Simulation summary

When CsI3Sc (P63/mmc, #194) is calculated with rev-vdW-DF2, the calculated density is 4.74 g/cc, the energy above the lowest-energy combination of other phases is -11 meV/atom and the total DOS at the Fermi energy is 0.54 per eV per atom.
We ran DFT-r2SCAN on europium oxysulfate (C2/c, #15) and found that its calculated density is 6.41 g/cc, its energy above the lowest-energy combination of other phases is -75 meV/atom, its atomization energy per atom is 5.27 eV/atom and its total DOS at the Fermi energy is 0.11 per eV per atom.
When BrTa4Te (P4mm, #99) is calculated with r²SCAN+rVV10, the calculated density is 12.21 g/cc, the energy above the lowest-energy combination of other phases is 203 meV/atom, the atomization energy per atom is 6.39 eV/atom and the total DOS at the Fermi energy is 0.42 per eV per atom.
When L12 GeNi3 is calculated with DFT-r2SCAN, the calculated density is 9.37 g/cc, the energy above the lowest-energy combination of other phases is -37 meV/atom, the atomization energy per atom is 4.70 eV/atom and the total DOS at the Fermi energy is 0.53 per eV per atom.
When Bi2O7Si2 (P-1, #2) is calculated with DFT-r2SCAN, the calculated density is 6.07 g/cc, the energy above the lowest-energy combination of other phases is 56 meV/atom and the atomization energy per atom is 5.31 eV/atom.
We ran r²SCAN+U on Cs4F11Ni2Tl3 (I4/mmm, #139) and found that its calculated density is 6.17 g/cc and its energy above the lowest-energy combination of other phases is 44 meV/atom.
We ran r²SCAN+rVV10 on Cu3I2O4Sr2 (I4/mmm, #139) and found that its calculated density is 5.24 g/cc, its energy above the lowest-energy combination of other phases is 27 meV/atom and its atomization energy per atom is 4.32 eV/atom.
We ran DFT-r2SCAN on NaV2F6 (P4/nbm) and found that its calculated density is 3.33 g/cc, its energy above the lowest-energy combination of other phases is 24 meV/atom and its atomization energy per atom is 4.91 eV/atom.
When lanthanum aluminum germanide (I41md, #109) is calculated with DFT-r2SCAN, the calculated density is 5.60 g/cc and the total DOS at the Fermi energy is 0.11 per eV per atom.
We ran r²SCAN+U on FeVWO7 (R3) and found that its calculated density is 3.80 g/cc and its energy above the lowest-energy combination of other phases is 40 meV/atom.
When Ca2F12Ni3 (R-3, #148) is calculated with r²SCAN+U, the calculated density is 3.66 g/cc and the energy above the lowest-energy combination of other phases is 24 meV/atom.
We ran r²SCAN+rVV10 on BaCs2I6Sr (R3, #146) and found that its calculated density is 3.95 g/cc, its energy above the lowest-energy combination of other phases is 60 meV/atom and its atomization energy per atom is 3.34 eV/atom.
When TlNO3 (Pnma) is calculated with r²SCAN+rVV10, the calculated density is 5.94 g/cc, the energy above the lowest-energy combination of other phases is 7 meV/atom and the atomization energy per atom is 3.77 eV/atom. As measured, TlNO3 (orthorhombic, Pnma) has a density of 5.56 g/cm³ (single crystal).
When FeB2O4 (C2) is calculated with r²SCAN+U, the calculated density is 3.93 g/cc and the energy above the lowest-energy combination of other phases is 46 meV/atom.
When Cl2I2Nb (Immm, #71) is calculated with r²SCAN+rVV10, the calculated density is 4.60 g/cc, the energy above the lowest-energy combination of other phases is -21 meV/atom and the atomization energy per atom is 3.58 eV/atom.
When AuBa3 (P63/mcm, #193) is calculated with DFT-PBEsol, the calculated density is 5.19 g/cc and the total DOS at the Fermi energy is 0.99 per eV per atom.
When Al4Co2Fe3W (P4/nmm, #129) is calculated with DFT-r2SCAN, the calculated density is 8.20 g/cc, the atomization energy per atom is 4.87 eV/atom and the total DOS at the Fermi energy is 0.194 per eV per atom.
We ran DFT-r2SCAN on La12Lu3Ni2 (I4/mmm, #139) and found that its calculated density is 6.85 g/cc, its atomization energy per atom is 4.09 eV/atom and its total DOS at the Fermi energy is 0.99 per eV per atom.
We ran DFT-r2SCAN on CsO6Pb3 (P-31m, #162) and found that its calculated density is 6.26 g/cc, its energy above the lowest-energy combination of other phases is 37 meV/atom, its atomization energy per atom is 3.70 eV/atom and its total DOS at the Fermi energy is 0.13 per eV per atom.
We ran r²SCAN+rVV10 on Cr3Te4 (R-3m, #166) and found that its calculated density is 6.30 g/cc, its energy above the lowest-energy combination of other phases is 55 meV/atom, its atomization energy per atom is 3.44 eV/atom and its total DOS at the Fermi energy is 0.24 per eV per atom.
We ran DFT-r2SCAN on CsF (F-43m) and found that its calculated density is 3.55 g/cc and its atomization energy per atom is 3.54 eV/atom. When CsF (Fm-3m) is measured, the density is 4.64 g/cm³ (single crystal) and the cohesive energy is 171.5 kcal/mol.
When Ti3In (Pm-3m) is calculated with DFT-PBE, the calculated density is 5.93 g/cc, the energy above the lowest-energy combination of other phases is 10 meV/atom, the atomization energy per atom is 4.66 eV/atom and the total DOS at the Fermi energy is 1.01 per eV per atom.
When τ-B6Hf3Ni20 is calculated with DFT-r2SCAN, the calculated density is 9.97 g/cc, the energy above the lowest-energy combination of other phases is -18 meV/atom, the atomization energy per atom is 5.59 eV/atom and the total DOS at the Fermi energy is 0.65 per eV per atom.
When tantalum tetraiodide (C2/m, #12) is calculated with r²SCAN+rVV10, the calculated density is 6.33 g/cc, the energy above the lowest-energy combination of other phases is 9 meV/atom and the atomization energy per atom is 3.35 eV/atom.